formula & space group & system & functional & remark & result \\
\hline
Au (gold) & P6/mmm & - & DFT-LDA & - & electronic DOS in a window of about ±0.2 eV centered on the Fermi energy 0.257 states/eV per atom; average v$_F$ 14.84 10⁵ m/s \\
TiNb2Pb & P42/mmc & - & r2SCAN meta-GGA & - & electronic DOS in a window of about ±0.2 eV centered on the Fermi energy 1.048 states/eV per atom; spin polarization near E$_F$ 3.32 %; maximum local spin moment 0.861 μB \\
A15 V$_3$Pt & - & under an applied pressure of 6 GPa & DFT (PBEsol) & - & electronic DOS in a window of about ±0.2 eV centered on the Fermi energy 1.382 states/eV per atom \\
IrPd2Ge4 & P-1 & +2% uniaxial strain along [001] & DFT-LDA & - & electronic DOS in a window of about ±0.2 eV centered on the Fermi energy 0.331 states/eV per atom \\
ordered ScSe$_{0.2}$S$_{0.8}$ & Immm & [100] axis strained uniaxially by -1.5% & r2SCAN-L & - & electronic DOS in a window of about ±0.2 eV centered on the Fermi energy 0.582 states/eV per atom \\
Ga2AsSb & R3m & +1% biaxial strain in the (10-10) plane & DFT-LDA & - & electronic DOS in a window of about ±0.2 eV centered on the Fermi energy 0.032 states/eV per atom \\
TiFeCoIn & F$\bar{4}$3m & in the TiFeCoAl lattice & AM05 & - & electronic DOS in a window of about ±0.2 eV centered on the Fermi energy 0.226 states/eV per atom; average v$_F$ 2.523 10⁵ m/s; maximum local spin moment 0.000 μB \\
CuSn & P6/mmm & - & SCAN+rVV10 & doubtful & electronic DOS in a window of about ±0.2 eV centered on the Fermi energy 0.393 states/eV per atom \\
Zr4SiN5 & R-3m & - & r2SCAN meta-GGA & doubtful & electronic DOS in a window of about ±0.2 eV centered on the Fermi energy 0.357 states/eV per atom \\
L12 HfPt$_3$ & Pm$\bar{3}$m & - & rSCAN & - & electronic DOS in a window of about ±0.2 eV centered on the Fermi energy 0.064 states/eV per atom \\
IrPt4Ag3 & P3m1 & +1.5% biaxial strain in the (0001) plane & DFT (PBEsol) & - & electronic DOS in a window of about ±0.2 eV centered on the Fermi energy 1.309 states/eV per atom; spin polarization near E$_F$ 0.81 %; strain energy 7.676 meV per atom; mean biaxial stress (tension positive) 5.013 GPa \\
Hf$_3$Te$_2$ & I4/mmm & - & HSE06+D3(BJ) & - & electronic DOS in a window of about ±0.2 eV centered on the Fermi energy 0.303 states/eV per atom \\
La$_4$O$_3$ & I4/mmm & -0.5% (001) biaxial strain & DFT (PBEsol) & - & electronic DOS in a window of about ±0.2 eV centered on the Fermi energy 0.654 states/eV per atom; strain energy 0.553 meV per atom; mean biaxial stress (tension positive) -1.075 GPa \\
MoReTe$_4$ & P$\bar{6}$m2 & - & r2SCAN meta-GGA & doubtful: the average over energy may be far from the value at the Fermi level itself, and can even change the other way & electronic DOS in a window of about ±0.2 eV centered on the Fermi energy 0.315 states/eV per atom \\
TaW$_3$Cu$_2$ & Cmmm & [010] axis strained uniaxially by -3% & HISS & - & electronic DOS in a window of about ±0.2 eV centered on the Fermi energy 0.499 states/eV per atom; strain energy 11.51 meV per atom; stress along the uniaxial loading direction (positive for tension) -8.304 GPa \\
Ca$_3$BeGe$_6$ & Pm & - & r2SCAN-L & - & electronic DOS in a window of about ±0.2 eV centered on the Fermi energy 0.318 states/eV per atom \\